Relaxed structures from a DFT study of the reaction O-Mn(C5H5)* + H2O + H2O → O-Mn(OH)* + CpH + H2O (co-reactant's ligand exchange; following O-H* + MnCp2 → O-Mn(C5H5)* + CpH; the grafted Mn is bonded to one O and one OH of the surface) on α-cristobalite SiO2(101) with 4.9 single silanols per nm²

They can include metastable forms and reference structures, such as a clean host or a free molecule. Learned potentials proposed many of the starting structures, and made any amorphous part.

A slab (C5H20MnO64Si32, net moment 5 μB), relaxed in r2SCAN+rVV10 with the first 40 atoms held:
122
Lattice="12.8567 0 0 -2.0524 12.6918 0 0 0 27.5" pbc="T T F"
H 7.08 2.814 6
H 3.353 5.987 6
H -0.375 9.16 6
H 8.755 12.333 6
H 1.73 0.184 6.474
H 10.859 3.357 6.474
H 7.132 6.53 6.474
H 3.405 9.703 6.474
O 5.86 1.102 7.332
O 2.133 4.275 7.332
O 11.262 7.448 7.332
O 7.535 10.621 7.332
Si 6.589 2.542 7.355
Si 2.862 5.715 7.355
Si -0.866 8.888 7.355
Si 8.264 12.061 7.355
Si 2.254 0.295 7.843
O 9.267 0.518 7.773
Si 11.383 3.467 7.843
O 5.539 3.691 7.773
Si 7.656 6.64 7.843
O 1.812 6.864 7.773
Si 3.929 9.813 7.843
O 10.941 10.037 7.773
O 0 2.816 7.898
O 9.129 5.989 7.898
O 5.402 9.162 7.898
O 1.675 12.335 7.898
Si 5.232 0.017 8.345
O 2.383 1.84 8.29
Si 1.505 3.19 8.345
O 11.512 5.013 8.29
Si 10.634 6.363 8.345
O 7.785 8.186 8.29
Si 6.907 9.536 8.345
O 4.058 11.358 8.29
O 7.806 2.577 8.414
O 4.078 5.75 8.414
O 0.351 8.923 8.414
O 9.481 12.096 8.414
Si 9.106 1.721 8.848
O 10.407 2.677 8.864
Si 5.376 4.889 8.854
O 6.678 5.847 8.864
Si 1.651 8.068 8.86
O 2.957 9.018 8.862
Si 10.778 11.237 8.852
O -0.776 12.193 8.863
O 5.281 0.661 9.817
O 1.524 3.826 9.828
O 10.65 7.004 9.824
O 6.909 10.167 9.832
O 8.926 1.146 10.349
O 5.183 4.296 10.345
O 10.555 10.665 10.344
O 1.466 7.532 10.375
Si 4.557 0.394 11.229
O 0.043 2.187 11.247
O 9.155 5.368 11.233
O 1.727 11.673 11.162
Si 0.855 3.59 11.273
Si 9.965 6.771 11.26
O 5.461 8.52 11.285
Si 6.246 9.935 11.281
O 3.542 1.614 11.524
O -0.141 4.818 11.607
O 8.96 7.992 11.59
O 5.238 11.154 11.621
Si 9.397 1.384 11.878
Si 5.633 4.499 11.889
Si 1.91 7.758 11.921
Si 11.056 10.874 11.872
O 7.115 3.915 12.149
O -0.334 10.255 12.074
O 10.854 0.763 12.164
O 9.508 2.951 12.239
O 5.727 6.068 12.249
O 3.375 7.134 12.19
O -1.682 12.443 12.241
O 2.025 9.314 12.331
O 5.706 0.426 12.379
Si 12.408 1.131 12.383
O 2.009 3.575 12.407
Si 8.658 4.318 12.371
O 11.117 6.774 12.395
Si 4.934 7.463 12.407
O 7.411 9.975 12.405
Si 1.191 10.717 12.384
Si 3.326 2.682 12.725
Si 8.736 9.107 12.745
Si 5.004 12.319 12.716
O 8.325 0.615 12.822
O 4.591 3.689 12.829
Si -0.401 5.937 12.75
O 0.847 6.958 12.849
O 10.006 10.102 12.837
O 8.893 4.996 13.835
O 1.43 11.494 13.755
O -0.205 1.795 13.851
O 5.197 8.089 13.885
H 3.21 0.904 14.067
O 3.018 1.858 14.095
H 0.703 1.744 14.18
H 9.801 4.954 14.168
O -0.751 5.212 14.167
H 6.12 8.099 14.174
O 8.383 8.379 14.161
O 4.707 11.646 14.198
H -0.342 4.359 14.347
H 8.771 7.513 14.327
H 5.422 11.14 14.6
Mn 2.704 10.897 15.085
H 2.957 7.916 15.693
C 2.871 8.848 16.232
H 0.676 9.065 16.541
H 5.001 9.465 16.455
C 3.955 9.68 16.62
C 1.674 9.448 16.694
C 2.008 10.661 17.34
C 3.422 10.808 17.298
H 3.99 11.615 17.737
H 1.315 11.354 17.793

A slab (C5H24MnO66Si32, net moment 1 μB), relaxed in r2SCAN+rVV10 with the first 40 atoms held:
128
Lattice="12.8567 0 0 -2.0524 12.6918 0 0 0 27.5" pbc="T T F"
H 7.08 2.814 6
H 3.353 5.987 6
H -0.375 9.16 6
H 8.755 12.333 6
H 1.73 0.184 6.474
H 10.859 3.357 6.474
H 7.132 6.53 6.474
H 3.405 9.703 6.474
O 5.86 1.102 7.332
O 2.133 4.275 7.332
O 11.262 7.448 7.332
O 7.535 10.621 7.332
Si 6.589 2.542 7.355
Si 2.862 5.715 7.355
Si -0.866 8.888 7.355
Si 8.264 12.061 7.355
Si 2.254 0.295 7.843
O 9.267 0.518 7.773
Si 11.383 3.467 7.843
O 5.539 3.691 7.773
Si 7.656 6.64 7.843
O 1.812 6.864 7.773
Si 3.929 9.813 7.843
O 10.941 10.037 7.773
O 0 2.816 7.898
O 9.129 5.989 7.898
O 5.402 9.162 7.898
O 1.675 12.335 7.898
Si 5.232 0.017 8.345
O 2.383 1.84 8.29
Si 1.505 3.19 8.345
O 11.512 5.013 8.29
Si 10.634 6.363 8.345
O 7.785 8.186 8.29
Si 6.907 9.536 8.345
O 4.058 11.358 8.29
O 7.806 2.577 8.414
O 4.078 5.75 8.414
O 0.351 8.923 8.414
O 9.481 12.096 8.414
Si 9.102 1.72 8.844
Si 5.38 4.893 8.85
Si 10.774 11.237 8.849
O 10.41 2.669 8.866
O 6.683 5.848 8.863
Si 1.651 8.067 8.855
O 2.956 9.018 8.863
O -0.777 12.19 8.867
O 5.257 0.635 9.837
O 10.685 6.998 9.826
O 6.949 10.181 9.82
O 1.533 3.785 9.851
O 8.862 1.154 10.335
O 5.203 4.322 10.348
O 10.521 10.66 10.334
O 1.468 7.498 10.358
O 9.335 5.228 11.205
O 5.558 8.449 11.206
Si 4.65 0.356 11.309
O 0.168 2.084 11.329
Si 0.949 3.504 11.327
Si 10.057 6.675 11.269
Si 6.318 9.877 11.266
O 1.824 11.633 11.285
O 3.653 1.565 11.697
O -0.102 4.678 11.705
O 8.987 7.817 11.653
O 5.282 11.048 11.653
Si 9.432 1.289 11.838
Si 11.092 10.766 11.843
O 10.898 0.624 11.915
Si 5.736 4.506 11.866
Si 1.987 7.699 11.881
O -0.286 10.143 11.895
O 7.215 3.881 12.045
O 3.462 7.067 12.07
Si 12.406 0.991 12.348
O 9.594 2.836 12.295
Si 8.758 4.219 12.339
O 5.853 6.065 12.277
Si 5.004 7.435 12.348
O 2.081 9.239 12.326
O -1.668 12.309 12.332
O 5.849 0.365 12.4
O 2.111 3.52 12.446
O 11.23 6.696 12.386
O 7.498 9.879 12.37
Si 1.198 10.608 12.391
O 8.432 0.509 12.83
Si 3.461 2.707 12.835
O 4.72 3.724 12.837
Si -0.289 5.87 12.777
O 0.969 6.873 12.842
Si 8.786 8.987 12.755
O 10.091 9.936 12.812
Si 5.112 12.2 12.776
O 8.931 4.931 13.801
O 5.167 8.15 13.806
O 1.21 11.286 13.827
O 12.489 1.532 13.889
H 12.398 2.473 14.073
H 9.796 4.828 14.214
O -0.539 5.155 14.228
H 6.061 8.161 14.172
O 8.43 8.321 14.199
H -0.899 8.578 14.166
O 3.26 2.088 14.312
H 4.763 10.597 14.29
O 4.966 11.539 14.255
H 8.75 7.426 14.356
H 4 1.546 14.711
H 2.295 12.266 14.737
H 0.708 0.409 15.014
H 2.178 0.821 15.014
H -0.246 5.635 15.008
C -0.671 9.026 15.122
Mn 0.075 10.915 15.309
H 5.659 0.051 15.368
O 1.562 0.165 15.407
O 4.712 0.234 15.371
H 1.483 8.477 15.475
H 10.256 10.025 15.684
C 0.58 8.951 15.831
C -1.572 9.805 15.921
C 0.438 9.656 17.055
C -0.868 10.186 17.104
H 1.217 9.829 17.782
H -1.246 10.841 17.875

A slab (C5H24MnO66Si32, net moment 3 μB), relaxed in r2SCAN+rVV10 with the first 40 atoms held:
128
Lattice="12.8567 0 0 -2.0524 12.6918 0 0 0 27.5" pbc="T T F"
H 7.08 2.814 6
H 3.353 5.987 6
H -0.375 9.16 6
H 8.755 12.333 6
H 1.73 0.184 6.474
H 10.859 3.357 6.474
H 7.132 6.53 6.474
H 3.405 9.703 6.474
O 5.86 1.102 7.332
O 2.133 4.275 7.332
O 11.262 7.448 7.332
O 7.535 10.621 7.332
Si 6.589 2.542 7.355
Si 2.862 5.715 7.355
Si -0.866 8.888 7.355
Si 8.264 12.061 7.355
Si 2.254 0.295 7.843
O 9.267 0.518 7.773
Si 11.383 3.467 7.843
O 5.539 3.691 7.773
Si 7.656 6.64 7.843
O 1.812 6.864 7.773
Si 3.929 9.813 7.843
O 10.941 10.037 7.773
O 0 2.816 7.898
O 9.129 5.989 7.898
O 5.402 9.162 7.898
O 1.675 12.335 7.898
Si 5.232 0.017 8.345
O 2.383 1.84 8.29
Si 1.505 3.19 8.345
O 11.512 5.013 8.29
Si 10.634 6.363 8.345
O 7.785 8.186 8.29
Si 6.907 9.536 8.345
O 4.058 11.358 8.29
O 7.806 2.577 8.414
O 4.078 5.75 8.414
O 0.351 8.923 8.414
O 9.481 12.096 8.414
Si 9.101 1.721 8.844
Si 10.775 11.237 8.849
O 10.41 2.669 8.866
Si 5.38 4.893 8.85
O 6.683 5.848 8.863
Si 1.651 8.067 8.855
O 2.955 9.018 8.863
O -0.776 12.191 8.867
O 5.256 0.635 9.837
O 10.684 6.998 9.826
O 6.949 10.179 9.821
O 1.536 3.786 9.851
O 8.859 1.154 10.334
O 5.203 4.321 10.348
O 10.523 10.662 10.335
O 1.466 7.494 10.356
O 9.336 5.225 11.205
O 5.561 8.445 11.206
Si 4.655 0.355 11.312
O 0.176 2.078 11.32
Si 0.953 3.5 11.326
Si 10.059 6.672 11.27
Si 6.32 9.873 11.268
O 1.833 11.63 11.29
O 3.655 1.56 11.703
O -0.101 4.671 11.708
O 8.989 7.814 11.657
O 5.284 11.044 11.656
Si 9.434 1.288 11.835
Si 11.094 10.765 11.843
O 10.901 0.623 11.901
Si 5.737 4.502 11.866
Si 1.989 7.692 11.879
O -0.283 10.148 11.896
O 7.217 3.877 12.042
O 3.463 7.061 12.065
Si 12.406 0.991 12.339
O 9.597 2.833 12.294
Si 8.759 4.216 12.338
O 5.855 6.061 12.279
Si 5.004 7.43 12.347
O 2.084 9.232 12.322
O -1.668 12.308 12.34
O 5.858 0.367 12.398
O 2.113 3.515 12.447
O 11.233 6.691 12.386
O 7.5 9.875 12.372
Si 1.204 10.603 12.392
O 8.44 0.504 12.829
Si 3.463 2.702 12.84
O 4.722 3.72 12.838
Si -0.287 5.865 12.778
O 0.971 6.868 12.841
Si 8.789 8.985 12.758
O 10.093 9.937 12.812
Si 5.118 12.198 12.777
O 8.931 4.927 13.8
O 5.161 8.146 13.805
O 1.226 11.27 13.834
O 12.478 1.543 13.878
H 12.39 2.485 14.056
H 9.793 4.822 14.216
O -0.537 5.149 14.229
H 6.053 8.156 14.176
O 8.438 8.321 14.204
O 3.264 2.085 14.318
H -1.03 8.485 14.276
H 4.757 10.603 14.297
O 4.97 11.543 14.257
H 8.752 7.423 14.359
H 4.003 1.534 14.712
H 2.286 12.257 14.761
H 0.692 0.479 14.967
H -0.26 5.636 15.01
H 2.172 0.829 15.056
C -0.749 8.977 15.194
Mn -0.018 10.919 15.241
H 5.665 0.061 15.344
O 1.516 0.181 15.39
O 4.717 0.239 15.372
H 1.45 8.517 15.388
C 0.564 8.97 15.811
H 10.204 9.927 15.9
C 11.253 9.725 16.058
C 0.484 9.646 17.06
C -0.82 10.155 17.177
H 1.303 9.838 17.736
H -1.172 10.801 17.968

A slab (C5H24MnO66Si32, net moment 1 μB), relaxed in r2SCAN+rVV10 with the first 40 atoms held:
128
Lattice="12.8567 0 0 -2.0524 12.6918 0 0 0 27.5" pbc="T T F"
H 7.08 2.814 6
H 3.353 5.987 6
H -0.375 9.16 6
H 8.755 12.333 6
H 1.73 0.184 6.474
H 10.859 3.357 6.474
H 7.132 6.53 6.474
H 3.405 9.703 6.474
O 5.86 1.102 7.332
O 2.133 4.275 7.332
O 11.262 7.448 7.332
O 7.535 10.621 7.332
Si 6.589 2.542 7.355
Si 2.862 5.715 7.355
Si -0.866 8.888 7.355
Si 8.264 12.061 7.355
Si 2.254 0.295 7.843
O 9.267 0.518 7.773
Si 11.383 3.467 7.843
O 5.539 3.691 7.773
Si 7.656 6.64 7.843
O 1.812 6.864 7.773
Si 3.929 9.813 7.843
O 10.941 10.037 7.773
O 0 2.816 7.898
O 9.129 5.989 7.898
O 5.402 9.162 7.898
O 1.675 12.335 7.898
Si 5.232 0.017 8.345
O 2.383 1.84 8.29
Si 1.505 3.19 8.345
O 11.512 5.013 8.29
Si 10.634 6.363 8.345
O 7.785 8.186 8.29
Si 6.907 9.536 8.345
O 4.058 11.358 8.29
O 7.806 2.577 8.414
O 4.078 5.75 8.414
O 0.351 8.923 8.414
O 9.481 12.096 8.414
Si 9.1 1.718 8.85
O 10.409 2.669 8.866
Si 5.378 4.892 8.854
O 6.683 5.845 8.865
Si 1.652 8.073 8.859
O 2.961 9.015 8.861
Si 10.772 11.237 8.851
O -0.777 12.188 8.866
O 5.347 0.661 9.807
O 10.673 6.981 9.834
O 6.927 10.178 9.825
O 1.515 3.764 9.863
O 8.865 1.154 10.346
O 10.497 10.669 10.337
O 5.176 4.334 10.358
O 1.471 7.562 10.384
O 1.819 11.619 11.102
Si 4.634 0.345 11.21
O 9.283 5.237 11.227
O 5.586 8.428 11.242
O 0.06 2.116 11.34
Si 0.91 3.496 11.335
Si 10.031 6.674 11.276
Si 6.31 9.878 11.279
O 3.606 1.566 11.47
O 8.978 7.839 11.647
O -0.074 4.721 11.721
O 5.249 11.027 11.677
Si 11.065 10.798 11.846
Si 9.368 1.289 11.875
Si 5.663 4.486 11.895
Si 1.952 7.799 11.917
O -0.304 10.207 11.887
O 10.832 0.635 12.024
O 7.154 3.896 12.081
O 3.423 7.176 12.141
O 9.516 2.839 12.329
Si 1.176 10.735 12.329
O -1.716 12.341 12.33
O 5.764 0.368 12.37
Si 12.354 1.019 12.393
Si 8.699 4.233 12.363
O 5.739 6.033 12.352
O 11.195 6.686 12.401
Si 4.982 7.458 12.399
O 2.029 9.338 12.387
O 7.503 9.911 12.372
O 2.073 3.431 12.461
Si 3.431 2.579 12.717
O 8.335 0.502 12.836
O 4.652 3.636 12.829
Si -0.296 5.909 12.79
Si 8.783 9.004 12.757
O 10.094 9.946 12.83
Si 5.012 12.194 12.776
O 0.927 6.952 12.851
O 1.207 11.654 13.624
H 3.36 0.66 13.801
O 8.876 4.954 13.821
O 5.201 8.188 13.845
O 12.518 1.559 13.926
O 3.341 1.636 14.046
H 12.373 2.492 14.11
H -0.356 8.872 14.126
H 9.739 4.849 14.236
O -0.515 5.196 14.247
H 6.108 8.179 14.183
O 8.409 8.322 14.19
O 4.733 11.528 14.24
H 8.713 7.418 14.329
H 4.815 10.567 14.281
H -0.206 5.684 15.015
C -0.068 9.245 15.098
H 2.128 0.986 15.197
H 0.809 0.237 15.318
H 2.09 8.624 15.299
H 3.098 12.004 15.342
Mn 0.661 11.116 15.449
O 1.705 0.248 15.679
C 1.215 9.092 15.728
H 4.328 0.526 15.772
H 10.891 10.174 15.852
C -0.922 9.941 16.012
O 2.387 12.275 15.951
C 1.128 9.672 17.017
C -0.165 10.194 17.203
H 1.953 9.793 17.705
H -0.504 10.741 18.07

A slab (C5H24MnO66Si32, net moment 5 μB), relaxed in r2SCAN+rVV10 with the first 40 atoms held:
128
Lattice="12.8567 0 0 -2.0524 12.6918 0 0 0 27.5" pbc="T T F"
H 7.08 2.814 6
H 3.353 5.987 6
H -0.375 9.16 6
H 8.755 12.333 6
H 1.73 0.184 6.474
H 10.859 3.357 6.474
H 7.132 6.53 6.474
H 3.405 9.703 6.474
O 5.86 1.102 7.332
O 2.133 4.275 7.332
O 11.262 7.448 7.332
O 7.535 10.621 7.332
Si 6.589 2.542 7.355
Si 2.862 5.715 7.355
Si -0.866 8.888 7.355
Si 8.264 12.061 7.355
Si 2.254 0.295 7.843
O 9.267 0.518 7.773
Si 11.383 3.467 7.843
O 5.539 3.691 7.773
Si 7.656 6.64 7.843
O 1.812 6.864 7.773
Si 3.929 9.813 7.843
O 10.941 10.037 7.773
O 0 2.816 7.898
O 9.129 5.989 7.898
O 5.402 9.162 7.898
O 1.675 12.335 7.898
Si 5.232 0.017 8.345
O 2.383 1.84 8.29
Si 1.505 3.19 8.345
O 11.512 5.013 8.29
Si 10.634 6.363 8.345
O 7.785 8.186 8.29
Si 6.907 9.536 8.345
O 4.058 11.358 8.29
O 7.806 2.577 8.414
O 4.078 5.75 8.414
O 0.351 8.923 8.414
O 9.481 12.096 8.414
Si 9.1 1.718 8.849
Si 10.773 11.237 8.85
O 10.409 2.669 8.866
Si 5.379 4.892 8.854
O 6.683 5.845 8.865
Si 1.653 8.072 8.857
O 2.96 9.016 8.861
O -0.777 12.189 8.866
O 5.344 0.658 9.811
O 10.666 6.985 9.833
O 6.931 10.18 9.823
O 1.506 3.765 9.865
O 8.866 1.147 10.341
O 10.501 10.671 10.336
O 5.183 4.331 10.358
O 1.474 7.543 10.374
O 1.824 11.608 11.101
Si 4.639 0.332 11.217
O 9.303 5.229 11.235
O 5.596 8.417 11.229
O 0.079 2.1 11.345
Si 0.914 3.489 11.343
Si 10.037 6.673 11.28
Si 6.314 9.868 11.274
O 3.611 1.547 11.498
O 8.977 7.828 11.664
O 5.248 11.013 11.674
O -0.081 4.695 11.758
Si 11.074 10.789 11.844
Si 9.38 1.276 11.867
Si 5.682 4.48 11.892
Si 1.966 7.776 11.905
O -0.297 10.19 11.879
O 10.843 0.618 12.008
O 7.171 3.885 12.075
O 3.44 7.154 12.122
O 9.532 2.825 12.321
Si 1.188 10.705 12.316
O -1.701 12.33 12.339
O 5.768 0.347 12.38
Si 12.362 1.003 12.392
Si 8.716 4.22 12.366
O 5.76 6.027 12.351
O 11.212 6.697 12.392
Si 4.995 7.447 12.388
O 2.049 9.317 12.361
O 7.503 9.907 12.369
O 2.089 3.433 12.457
Si 3.443 2.584 12.726
O 8.346 0.49 12.829
O 4.672 3.631 12.829
Si -0.292 5.908 12.804
O 0.947 6.932 12.841
Si 8.783 9.005 12.762
O 10.098 9.941 12.823
Si 5.025 12.18 12.772
O 1.219 11.585 13.635
H 3.365 0.702 13.848
O 8.891 4.922 13.83
O 5.211 8.187 13.83
O 12.504 1.55 13.926
O 3.347 1.668 14.078
H 12.331 2.479 14.106
H -0.7 8.627 14.138
H 9.763 4.842 14.232
H 6.113 8.16 14.18
O 8.397 8.356 14.206
O 4.769 11.509 14.242
O -0.523 5.234 14.276
H 4.849 10.547 14.274
H 8.794 7.509 14.43
H -0.325 5.804 15.027
C -0.388 8.931 15.127
H 2.081 1.111 15.295
H 1.709 8.182 15.256
H 0.731 0.426 15.41
H 3.335 12.028 15.427
Mn 0.722 11.2 15.528
C 0.883 8.713 15.709
O 1.623 0.402 15.785
H 4.592 0.567 15.87
H 10.682 10.04 15.863
C -1.156 9.713 16.023
O 2.627 12.313 16.038
C 0.904 9.356 16.973
C -0.363 9.972 17.171
H 1.723 9.353 17.677
H -0.677 10.507 18.055

A slab (C5H24MnO66Si32, net moment 1 μB), relaxed in r2SCAN+rVV10 with the first 40 atoms held:
128
Lattice="12.8567 0 0 -2.0524 12.6918 0 0 0 27.5" pbc="T T F"
H 7.08 2.814 6
H 3.353 5.987 6
H -0.375 9.16 6
H 8.755 12.333 6
H 1.73 0.184 6.474
H 10.859 3.357 6.474
H 7.132 6.53 6.474
H 3.405 9.703 6.474
O 5.86 1.102 7.332
O 2.133 4.275 7.332
O 11.262 7.448 7.332
O 7.535 10.621 7.332
Si 6.589 2.542 7.355
Si 2.862 5.715 7.355
Si -0.866 8.888 7.355
Si 8.264 12.061 7.355
Si 2.254 0.295 7.843
O 9.267 0.518 7.773
Si 11.383 3.467 7.843
O 5.539 3.691 7.773
Si 7.656 6.64 7.843
O 1.812 6.864 7.773
Si 3.929 9.813 7.843
O 10.941 10.037 7.773
O 0 2.816 7.898
O 9.129 5.989 7.898
O 5.402 9.162 7.898
O 1.675 12.335 7.898
Si 5.232 0.017 8.345
O 2.383 1.84 8.29
Si 1.505 3.19 8.345
O 11.512 5.013 8.29
Si 10.634 6.363 8.345
O 7.785 8.186 8.29
Si 6.907 9.536 8.345
O 4.058 11.358 8.29
O 7.806 2.577 8.414
O 4.078 5.75 8.414
O 0.351 8.923 8.414
O 9.481 12.096 8.414
Si 9.107 1.722 8.843
Si 10.777 11.237 8.847
O 10.407 2.679 8.863
Si 5.376 4.889 8.858
O 6.679 5.846 8.865
Si 1.649 8.07 8.86
O 2.961 9.011 8.863
O -0.776 12.191 8.864
O 5.32 0.659 9.813
O 1.54 3.816 9.835
O 10.654 7 9.827
O 6.891 10.15 9.843
O 8.937 1.136 10.339
O 10.532 10.656 10.331
O 5.182 4.309 10.357
O 1.433 7.554 10.377
O 1.811 11.606 11.117
Si 4.597 0.346 11.216
O 0.063 2.163 11.239
O 9.158 5.365 11.233
Si 0.889 3.556 11.284
Si 9.978 6.76 11.266
Si 6.275 9.917 11.314
O 5.519 8.485 11.356
O 3.554 1.55 11.485
O -0.096 4.785 11.641
O 8.983 7.98 11.617
O 5.255 11.119 11.686
Si 11.088 10.848 11.839
Si 9.43 1.383 11.858
Si 5.634 4.466 11.907
Si 1.897 7.766 11.918
O -0.302 10.221 11.971
O 10.879 0.746 12.144
O 7.128 3.901 12.142
O 3.361 7.113 12.121
O 9.542 2.951 12.211
O -1.65 12.415 12.221
O 5.693 6.025 12.33
O 5.738 0.407 12.375
Si 12.435 1.099 12.366
O 2.039 3.491 12.425
Si 8.671 4.304 12.364
O 11.136 6.74 12.396
Si 4.905 7.429 12.429
O 2.029 9.303 12.385
O 7.465 9.984 12.408
Si 1.203 10.719 12.365
Si 3.356 2.585 12.714
Si 5.045 12.327 12.738
O 8.362 0.629 12.811
O 4.616 3.602 12.83
Si -0.379 5.915 12.765
Si 8.777 9.107 12.764
O 10.064 10.081 12.837
O 0.856 6.951 12.862
O 1.342 11.623 13.66
O -0.177 1.739 13.847
O 8.903 4.956 13.838
H 3.156 0.698 13.865
O 5.025 8.053 13.932
O 3.099 1.677 14.048
H 0.73 1.668 14.174
H 9.813 4.931 14.165
O -0.726 5.203 14.19
O 8.425 8.416 14.194
H 5.916 8.127 14.295
O 4.829 11.752 14.269
H -0.328 4.344 14.363
H 8.862 7.589 14.42
H -0.769 9.009 14.604
H 3.674 10.424 14.777
H 5.632 11.664 14.793
H -1.564 11.568 14.893
H 3.056 9.039 15.044
O 3.017 9.958 15.326
H 3.234 12.512 15.315
C -0.498 9.672 15.412
Mn 1.191 10.891 15.508
C -0.965 11.008 15.598
H 4.081 0.683 15.68
O 2.482 12.556 15.927
C 0.332 9.36 16.536
H 0.818 8.412 16.717
C -0.424 11.524 16.789
H -0.572 12.526 17.166
C 0.387 10.513 17.386
H 0.933 10.605 18.313

A slab (C5H24MnO66Si32, net moment 5 μB), relaxed in r2SCAN+rVV10 with the first 40 atoms held:
128
Lattice="12.8567 0 0 -2.0524 12.6918 0 0 0 27.5" pbc="T T F"
H 7.08 2.814 6
H 3.353 5.987 6
H -0.375 9.16 6
H 8.755 12.333 6
H 1.73 0.184 6.474
H 10.859 3.357 6.474
H 7.132 6.53 6.474
H 3.405 9.703 6.474
O 5.86 1.102 7.332
O 2.133 4.275 7.332
O 11.262 7.448 7.332
O 7.535 10.621 7.332
Si 6.589 2.542 7.355
Si 2.862 5.715 7.355
Si -0.866 8.888 7.355
Si 8.264 12.061 7.355
Si 2.254 0.294 7.843
O 9.266 0.518 7.774
Si 11.383 3.467 7.843
O 5.539 3.691 7.774
Si 7.656 6.64 7.843
O 1.812 6.864 7.774
Si 3.929 9.813 7.843
O 10.942 10.037 7.774
O 0 2.816 7.898
O 9.129 5.989 7.898
O 5.402 9.162 7.898
O 1.675 12.335 7.898
Si 5.232 0.017 8.345
O 2.383 1.84 8.29
Si 1.505 3.19 8.345
O 11.512 5.013 8.29
Si 10.634 6.363 8.345
O 7.785 8.186 8.29
Si 6.907 9.536 8.345
O 4.058 11.358 8.29
O 7.806 2.577 8.414
O 4.078 5.75 8.414
O 0.351 8.923 8.414
O 9.48 12.096 8.414
Si 5.381 4.896 8.848
Si 9.103 1.719 8.851
O 10.408 2.671 8.866
O 6.681 5.852 8.863
Si 1.65 8.067 8.859
O 2.955 9.018 8.861
Si 10.776 11.236 8.851
O -0.778 12.192 8.865
O 5.225 0.644 9.839
O 1.531 3.798 9.841
O 10.66 7.007 9.823
O 6.971 10.182 9.815
O 8.874 1.15 10.346
O 10.548 10.644 10.335
O 5.213 4.332 10.351
O 1.47 7.514 10.368
O 9.249 5.313 11.239
O 5.455 8.532 11.187
Si 6.268 9.93 11.233
Si 4.56 0.395 11.292
O 0.036 2.176 11.286
Si 0.865 3.566 11.29
Si 10.002 6.747 11.266
O 1.699 11.691 11.258
O 5.259 11.152 11.527
O -0.125 4.804 11.607
O 8.958 7.934 11.606
O 3.591 1.633 11.675
Si 9.382 1.329 11.872
Si 5.696 4.574 11.877
Si 1.932 7.74 11.909
Si 11.048 10.834 11.863
O 10.844 0.684 12.048
O 7.159 3.955 12.148
O -0.348 10.198 12.063
O 5.808 6.144 12.243
O 3.41 7.129 12.157
O -1.683 12.402 12.239
O 9.512 2.887 12.277
O 2.039 9.296 12.309
O 5.741 0.381 12.409
Si 12.378 1.079 12.368
O 2.016 3.566 12.429
Si 8.716 4.287 12.383
O 11.162 6.784 12.392
Si 4.958 7.51 12.351
O 7.399 9.927 12.389
Si 1.167 10.668 12.425
Si 8.726 9.067 12.742
Si 5.028 12.233 12.703
O 8.337 0.544 12.835
Si 3.392 2.794 12.791
O 4.632 3.824 12.824
Si -0.37 5.925 12.75
O 9.992 10.065 12.827
O 0.894 6.926 12.852
O 8.961 4.974 13.842
O 5.223 8.236 13.795
O 1.321 11.361 13.848
O 12.576 1.703 13.852
H 6.127 8.151 14.133
H 5.106 10.474 14.103
O 4.76 11.38 14.092
H 9.874 4.947 14.162
O -0.736 5.196 14.163
O 8.367 8.35 14.163
O 3.327 2.198 14.301
H 8.743 7.478 14.324
H 0.286 1.152 14.426
H -0.306 4.355 14.353
H 2.627 1.554 14.566
H 0.187 12.234 14.555
H 4.61 1.385 15.026
O 1.695 0.223 15.066
Mn 2.786 11.314 15.23
O 5.219 0.744 15.468
H 2.79 8.302 15.632
H -0.301 12.646 15.988
C 2.751 9.178 16.264
H 5.379 1.071 16.358
H 0.567 9.529 16.51
H 4.912 9.616 16.624
C 1.582 9.819 16.74
C 3.874 9.878 16.779
C 1.98 10.921 17.534
C 3.397 10.955 17.563
H 1.322 11.596 18.065
H 4.01 11.659 18.109
